DFT results

Be3SO2 in Cmc21; RPA@r2SCAN; energy of mixing from BeO and BeS in the P63mc structure: 210.3 meV/atom